Relaxed structures from a DFT study of interstitial Si at the C core of the Lomer edge dislocation in SiC (F-43m)

They can include metastable forms and reference structures, such as a clean host or a free molecule. Learned potentials proposed many of the starting structures, and made any amorphous part.

The defect in the dipole's cell (C280Si281, charge +2), relaxed in r2SCAN:
561
Lattice="15.3561 -15.482 -1.5404 15.3562 15.482 1.5401 0 0 12.3218" pbc="T T T"
Si 15.371 -13.804 0
C 17.001 -12.716 0
C 13.964 -12.635 0
Si 15.751 -9.397 -0.001
Si 18.828 -9.439 -0.001
Si 12.736 -9.33 -0.001
Si 9.726 -9.222 0
C 14.27 -8.278 -0.001
C 17.308 -8.308 -0.001
C 20.425 -8.346 -0.001
C 8.184 -8.218 0
C 11.264 -8.227 0
Si 6.65 -5.175 0
Si 9.718 -5.175 -0.001
Si 12.716 -5.085 -0.001
Si 15.698 -5.003 -0.002
Si 18.766 -4.968 -0.007
Si 21.899 -4.888 -0.006
Si 25.107 -4.835 0.024
C 8.184 -4.188 0
C 5.184 -4.07 0
C 11.184 -4.07 0
C 14.138 -3.916 0
C 17.169 -3.87 -0.001
C 20.262 -3.804 -0.003
C 26.769 -3.758 0.012
C 23.46 -3.656 0.01
Si 7.043 -1.045 0
Si 9.333 -1.045 0
Si 4.206 -0.678 0
Si 12.174 -0.679 0
Si 1.186 -0.578 -0.001
Si 15.204 -0.584 -0.001
Si 18.272 -0.52 -0.002
Si 28.86 -0.501 -0.007
Si 21.381 -0.386 -0.006
C 24.34 0.925 0.11
C 15.135 -14.888 1.542
Si 14.103 -11.552 1.546
Si 17.145 -11.624 1.542
C 18.769 -10.555 1.541
C 15.679 -10.487 1.541
C 12.68 -10.392 1.54
Si 8.183 -7.199 1.54
Si 11.263 -7.201 1.54
Si 14.272 -7.208 1.54
Si 17.305 -7.201 1.54
Si 20.411 -7.204 1.54
Si 23.53 -7.19 1.54
C 6.641 -6.193 1.54
C 9.727 -6.193 1.54
C 12.763 -6.134 1.54
C 15.766 -6.094 1.54
C 18.837 -6.082 1.54
C 21.958 -6.025 1.54
Si 8.186 -3.183 1.54
Si 5.264 -3.026 1.54
Si 11.108 -3.027 1.54
Si 13.996 -2.83 1.54
Si 16.998 -2.77 1.54
Si 20.031 -2.699 1.54
Si 23.05 -2.56 1.54
Si 26.992 -2.629 1.54
C 6.777 -2.054 1.54
C 9.595 -2.055 1.54
C 3.957 -1.759 1.54
C 12.417 -1.761 1.54
C 15.402 -1.671 1.54
C 18.424 -1.613 1.54
C 28.664 -1.589 1.54
C 21.427 -1.508 1.54
C 25.887 -1.151 1.54
Si 24.195 -0.522 1.539
Si 6.254 1.44 1.54
Si 10.126 1.438 1.54
Si 3.083 1.605 1.54
Si 13.301 1.601 1.54
Si 16.378 1.664 1.54
Si 19.388 1.757 1.54
Si 27.737 1.799 1.54
Si 22.216 2.081 1.54
Si 24.835 2.117 1.54
C 8.187 2.416 1.54
C 4.799 2.662 1.54
C 11.579 2.662 1.54
C 14.738 2.76 1.54
C 17.787 2.825 1.54
C 20.675 3.03 1.54
C 26.402 3.022 1.54
C 23.528 3.297 1.54
Si 6.62 5.957 1.54
Si 9.747 5.96 1.541
Si 12.895 6.048 1.541
Si 15.976 6.082 1.54
Si 18.988 6.15 1.54
Si 21.998 6.257 1.54
C 8.181 7.132 1.541
C 11.292 7.148 1.542
C 14.414 7.18 1.541
C 17.454 7.206 1.54
C 20.461 7.254 1.54
Si 19.007 10.397 1.54
Si 12.929 10.54 1.544
Si 16.018 10.484 1.539
C 14.543 11.624 1.542
C 17.584 11.569 1.54
C 24.339 0.924 2.969
Si 15.362 -13.806 3.088
C 16.996 -12.717 3.083
C 13.964 -12.63 3.095
Si 15.751 -9.397 3.083
Si 18.828 -9.439 3.082
Si 12.735 -9.33 3.082
Si 9.724 -9.225 3.08
C 14.269 -8.278 3.081
C 17.307 -8.307 3.082
C 20.424 -8.346 3.082
C 8.184 -8.218 3.08
C 11.263 -8.228 3.08
Si 6.651 -5.175 3.082
Si 9.717 -5.175 3.081
Si 12.715 -5.086 3.082
Si 15.697 -5.003 3.082
Si 18.766 -4.968 3.087
Si 21.899 -4.888 3.086
Si 25.107 -4.835 3.056
C 8.184 -4.188 3.081
C 5.185 -4.07 3.081
C 11.183 -4.071 3.081
C 14.137 -3.916 3.081
C 17.169 -3.87 3.081
C 20.262 -3.804 3.083
C 26.769 -3.758 3.068
C 23.46 -3.655 3.07
Si 7.043 -1.045 3.081
Si 9.333 -1.045 3.081
Si 4.206 -0.678 3.081
Si 12.174 -0.679 3.081
Si 1.185 -0.578 3.082
Si 15.204 -0.584 3.081
Si 18.272 -0.52 3.082
Si 28.86 -0.5 3.087
Si 21.381 -0.386 3.086
C 5.915 0.38 3.081
C 10.463 0.379 3.081
C 2.834 0.522 3.081
C 13.549 0.517 3.081
C 16.62 0.578 3.082
C 19.691 0.67 3.083
C 27.492 0.755 3.129
C 22.652 1.012 3.053
Si 8.187 3.587 3.081
Si 4.92 3.768 3.081
Si 11.456 3.768 3.081
Si 14.59 3.853 3.081
Si 17.638 3.914 3.082
Si 20.594 4.085 3.084
Si 26.486 4.091 3.085
Si 23.539 4.273 3.079
C 6.599 4.797 3.081
C 9.772 4.798 3.081
C 12.959 4.93 3.081
C 16.055 4.99 3.081
C 19.046 5.092 3.081
C 22.01 5.242 3.081
C 25.072 5.242 3.079
Si 11.293 8.296 3.081
Si 14.41 8.289 3.081
Si 17.448 8.275 3.081
Si 20.461 8.279 3.081
C 18.959 9.349 3.081
C 12.869 9.416 3.081
C 15.952 9.393 3.08
C 9.73 9.478 3.081
Si 14.724 12.724 3.081
Si 17.732 12.654 3.081
C 16.329 13.819 3.08
Si 25.919 -0.295 3.201
C 15.094 -14.901 4.62
Si 14.101 -11.552 4.63
Si 17.141 -11.625 4.624
C 18.768 -10.555 4.622
C 15.678 -10.485 4.625
C 12.677 -10.393 4.619
Si 8.184 -7.202 4.622
Si 11.262 -7.203 4.622
Si 14.273 -7.208 4.622
Si 17.309 -7.199 4.624
Si 20.417 -7.202 4.623
Si 23.536 -7.187 4.617
C 6.642 -6.194 4.622
C 9.727 -6.194 4.622
C 12.764 -6.135 4.622
C 15.769 -6.094 4.623
C 18.843 -6.082 4.625
C 21.967 -6.025 4.623
Si 8.186 -3.182 4.621
Si 5.258 -3.025 4.621
Si 11.115 -3.025 4.621
Si 14.017 -2.829 4.621
Si 17.057 -2.768 4.621
Si 20.199 -2.681 4.621
Si 26.887 -2.672 4.625
Si 23.498 -2.517 4.603
C 6.774 -2.054 4.621
C 9.599 -2.054 4.621
C 3.944 -1.76 4.62
C 12.43 -1.762 4.62
C 15.437 -1.674 4.62
C 18.519 -1.615 4.619
C 28.576 -1.601 4.617
C 21.715 -1.479 4.614
C 25.409 -1.453 4.611
Si 6.251 1.439 4.622
Si 10.128 1.438 4.622
Si 3.078 1.603 4.623
Si 13.305 1.6 4.622
Si 16.386 1.662 4.624
Si 19.401 1.752 4.628
Si 22.239 2.043 4.626
Si 24.852 2.039 4.649
C 8.187 2.416 4.621
C 4.796 2.662 4.622
C 11.581 2.661 4.621
C 14.743 2.759 4.622
C 17.795 2.824 4.622
C 20.696 3.016 4.616
C 26.394 3.012 4.613
C 23.554 3.252 4.586
Si 6.62 5.957 4.621
Si 9.747 5.96 4.62
Si 12.895 6.048 4.621
Si 15.977 6.082 4.622
Si 18.989 6.149 4.622
Si 22 6.255 4.621
C 8.181 7.132 4.62
C 11.292 7.148 4.619
C 14.415 7.179 4.62
C 17.455 7.206 4.621
C 20.462 7.253 4.622
Si 19.007 10.396 4.622
Si 12.929 10.54 4.617
Si 16.019 10.484 4.622
C 14.544 11.624 4.619
C 17.584 11.568 4.621
Si 27.737 1.8 4.663
C 9.732 9.487 6.147
Si 15.342 -13.815 6.161
C 16.986 -12.722 6.161
C 13.937 -12.65 6.161
Si 15.754 -9.394 6.162
Si 18.83 -9.438 6.162
Si 12.732 -9.333 6.161
Si 9.721 -9.234 6.161
C 14.268 -8.279 6.162
C 17.311 -8.305 6.163
C 20.429 -8.344 6.163
C 8.185 -8.224 6.161
C 11.259 -8.233 6.161
Si 6.651 -5.174 6.161
Si 9.72 -5.174 6.161
Si 12.722 -5.084 6.161
Si 15.712 -4.998 6.161
Si 18.797 -4.954 6.162
Si 21.949 -4.867 6.159
Si 25.125 -4.858 6.155
C 8.185 -4.187 6.161
C 5.183 -4.069 6.161
C 11.188 -4.07 6.161
C 14.148 -3.915 6.161
C 17.193 -3.866 6.161
C 20.315 -3.791 6.161
C 26.768 -3.784 6.16
C 23.541 -3.662 6.151
Si 7.04 -1.044 6.161
Si 9.335 -1.044 6.161
Si 4.194 -0.679 6.161
Si 12.183 -0.68 6.161
Si 1.154 -0.582 6.162
Si 15.225 -0.586 6.161
Si 18.322 -0.522 6.162
Si 28.774 -0.512 6.164
Si 21.513 -0.378 6.164
Si 25.584 -0.374 6.175
C 5.908 0.379 6.161
C 10.468 0.378 6.161
C 2.818 0.518 6.161
C 13.56 0.515 6.161
C 16.643 0.573 6.161
C 19.739 0.662 6.161
C 27.364 0.679 6.166
C 22.722 1.034 6.158
C 24.362 1.027 6.157
Si 8.187 3.588 6.161
Si 4.918 3.768 6.162
Si 11.457 3.769 6.161
Si 14.593 3.853 6.162
Si 17.642 3.911 6.163
Si 20.602 4.075 6.16
Si 26.481 4.084 6.164
Si 23.547 4.245 6.153
C 6.599 4.797 6.162
C 9.773 4.799 6.161
C 12.961 4.93 6.161
C 16.059 4.989 6.161
C 19.053 5.087 6.16
C 22.02 5.228 6.152
C 25.068 5.235 6.155
Si 11.292 8.3 6.155
Si 14.41 8.29 6.16
Si 17.449 8.275 6.162
Si 20.463 8.276 6.163
C 18.961 9.347 6.163
C 12.87 9.418 6.158
C 15.953 9.393 6.162
Si 14.674 12.72 6.161
Si 17.712 12.654 6.161
C 16.295 13.814 6.159
C 15.095 -14.901 7.701
Si 14.102 -11.552 7.691
Si 17.142 -11.626 7.698
C 18.769 -10.556 7.7
C 15.678 -10.486 7.697
C 12.677 -10.393 7.703
Si 8.184 -7.201 7.7
Si 11.264 -7.202 7.7
Si 14.277 -7.207 7.701
Si 17.316 -7.195 7.701
Si 20.428 -7.195 7.701
Si 23.542 -7.188 7.701
C 6.642 -6.194 7.7
C 9.728 -6.194 7.701
C 12.766 -6.134 7.7
C 15.775 -6.092 7.701
C 18.855 -6.075 7.701
C 21.984 -6.015 7.701
Si 8.186 -3.181 7.701
Si 5.256 -3.024 7.701
Si 11.117 -3.025 7.701
Si 14.024 -2.829 7.701
Si 17.071 -2.766 7.701
Si 20.227 -2.672 7.701
Si 26.861 -2.669 7.701
Si 23.535 -2.525 7.701
C 6.773 -2.054 7.701
C 9.6 -2.054 7.701
C 3.94 -1.761 7.701
C 12.434 -1.763 7.701
C 15.446 -1.675 7.701
C 18.536 -1.617 7.701
C 28.553 -1.609 7.701
C 21.749 -1.486 7.701
C 25.342 -1.484 7.701
Si 6.247 1.438 7.701
Si 10.131 1.438 7.701
Si 3.069 1.601 7.701
Si 13.31 1.599 7.701
Si 16.396 1.659 7.701
Si 19.417 1.747 7.701
Si 27.682 1.761 7.701
Si 22.249 2.057 7.701
Si 24.843 2.063 7.701
C 8.187 2.417 7.701
C 4.792 2.661 7.701
C 11.584 2.661 7.701
C 14.747 2.758 7.701
C 17.802 2.821 7.701
C 20.698 3.021 7.701
C 26.392 3.026 7.701
C 23.546 3.284 7.701
Si 6.623 5.959 7.701
Si 9.749 5.962 7.7
Si 12.896 6.049 7.7
Si 15.979 6.082 7.701
Si 18.993 6.145 7.701
Si 22.008 6.24 7.701
C 8.185 7.135 7.699
C 11.293 7.151 7.698
C 14.416 7.18 7.7
C 17.458 7.204 7.701
C 20.469 7.244 7.701
Si 19.005 10.398 7.701
Si 12.928 10.534 7.702
Si 16.014 10.487 7.701
C 14.534 11.622 7.701
C 17.579 11.569 7.701
Si 15.362 -13.806 9.233
C 16.997 -12.718 9.239
C 13.964 -12.63 9.226
Si 15.752 -9.397 9.238
Si 18.831 -9.438 9.239
Si 12.736 -9.33 9.239
Si 9.725 -9.225 9.241
C 14.271 -8.278 9.24
C 17.31 -8.307 9.239
C 20.429 -8.344 9.239
C 8.185 -8.218 9.241
C 11.264 -8.228 9.241
Si 6.65 -5.174 9.24
Si 9.72 -5.174 9.241
Si 12.722 -5.084 9.24
Si 15.712 -4.998 9.241
Si 18.797 -4.954 9.24
Si 21.949 -4.867 9.243
Si 25.125 -4.858 9.247
C 8.185 -4.187 9.241
C 5.183 -4.069 9.241
C 11.188 -4.07 9.241
C 14.148 -3.916 9.241
C 17.194 -3.867 9.241
C 20.315 -3.791 9.241
C 26.768 -3.784 9.242
Si 7.04 -1.044 9.241
Si 9.335 -1.044 9.241
Si 4.194 -0.679 9.241
Si 12.183 -0.68 9.241
Si 1.154 -0.582 9.241
Si 15.225 -0.586 9.241
Si 18.322 -0.522 9.24
Si 28.774 -0.513 9.238
Si 21.512 -0.378 9.238
Si 25.584 -0.374 9.227
C 5.908 0.379 9.241
C 10.468 0.378 9.241
C 2.818 0.518 9.241
C 13.56 0.515 9.241
C 16.643 0.573 9.241
C 19.739 0.662 9.242
C 27.364 0.679 9.235
C 22.722 1.034 9.244
C 24.362 1.027 9.245
Si 8.188 3.588 9.241
Si 4.919 3.768 9.241
Si 11.457 3.769 9.241
Si 14.592 3.854 9.24
Si 17.642 3.912 9.239
Si 20.602 4.075 9.242
Si 26.481 4.084 9.239
Si 23.547 4.245 9.249
C 6.601 4.798 9.241
C 9.774 4.8 9.241
C 12.96 4.932 9.241
C 16.058 4.989 9.241
C 19.053 5.087 9.243
C 25.068 5.235 9.248
Si 11.296 8.295 9.241
Si 14.411 8.289 9.241
Si 17.449 8.275 9.24
Si 20.463 8.277 9.239
C 18.961 9.348 9.24
C 12.873 9.413 9.241
C 15.952 9.394 9.241
C 9.742 9.474 9.241
Si 14.66 12.721 9.241
Si 17.706 12.655 9.241
C 16.285 13.812 9.241
C 23.541 -3.661 9.251
C 22.02 5.227 9.25
Si 27.737 1.8 10.738
C 15.135 -14.888 10.779
Si 14.104 -11.552 10.775
Si 17.145 -11.624 10.779
C 18.77 -10.555 10.78
C 15.679 -10.487 10.779
C 12.68 -10.392 10.781
Si 8.184 -7.199 10.781
Si 11.264 -7.201 10.78
Si 14.275 -7.208 10.78
Si 17.309 -7.201 10.778
Si 20.417 -7.203 10.778
Si 23.536 -7.187 10.786
C 6.641 -6.193 10.781
C 9.727 -6.193 10.781
C 12.765 -6.134 10.781
C 15.77 -6.094 10.78
C 18.843 -6.083 10.776
C 21.966 -6.025 10.779
Si 8.186 -3.182 10.781
Si 5.258 -3.025 10.781
Si 11.115 -3.026 10.781
Si 14.017 -2.829 10.781
Si 17.057 -2.768 10.781
Si 20.199 -2.681 10.781
Si 26.887 -2.672 10.777
Si 23.498 -2.517 10.799
C 6.774 -2.054 10.781
C 9.599 -2.055 10.781
C 3.944 -1.761 10.782
C 12.43 -1.762 10.782
C 15.437 -1.674 10.782
C 18.519 -1.615 10.783
C 28.576 -1.601 10.785
C 21.715 -1.479 10.788
C 25.409 -1.453 10.792
Si 6.252 1.439 10.781
Si 10.128 1.438 10.781
Si 3.078 1.603 10.78
Si 13.305 1.6 10.78
Si 16.386 1.662 10.779
Si 19.401 1.752 10.774
Si 22.239 2.043 10.776
Si 24.852 2.039 10.754
C 8.188 2.417 10.781
C 4.797 2.662 10.781
C 11.581 2.662 10.781
C 14.743 2.76 10.781
C 17.795 2.824 10.78
C 20.696 3.016 10.786
C 26.394 3.012 10.789
C 23.554 3.252 10.815
Si 6.623 5.959 10.781
Si 9.749 5.962 10.782
Si 12.895 6.049 10.783
Si 15.977 6.082 10.781
Si 18.99 6.149 10.78
Si 22 6.255 10.781
C 8.185 7.134 10.783
C 11.293 7.151 10.784
C 14.415 7.18 10.782
C 17.455 7.206 10.781
C 20.462 7.253 10.78
Si 19.005 10.398 10.78
Si 12.928 10.534 10.781
Si 16.014 10.486 10.781
C 14.534 11.622 10.782
C 17.579 11.569 10.781
Si 25.919 -0.295 12.201
C 5.915 0.38 12.322
C 10.463 0.379 12.321
C 2.834 0.522 12.321
C 13.549 0.517 12.321
C 16.619 0.578 12.32
C 19.691 0.67 12.319
C 27.492 0.755 12.273
C 22.652 1.012 12.349
Si 8.188 3.588 12.321
Si 4.92 3.768 12.321
Si 11.456 3.769 12.322
Si 14.59 3.854 12.321
Si 17.638 3.914 12.32
Si 20.594 4.085 12.318
Si 26.486 4.091 12.316
Si 23.539 4.273 12.323
C 6.6 4.797 12.321
C 9.773 4.799 12.322
C 12.959 4.93 12.322
C 16.055 4.99 12.321
C 19.046 5.092 12.32
C 22.01 5.242 12.321
C 25.072 5.242 12.323
Si 11.292 8.299 12.328
Si 14.409 8.29 12.323
Si 17.448 8.275 12.321
Si 20.46 8.279 12.32
C 18.959 9.349 12.321
C 12.869 9.418 12.325
C 15.952 9.393 12.321
C 9.732 9.487 12.335
Si 14.674 12.72 12.322
Si 17.712 12.654 12.321
C 16.295 13.814 12.323
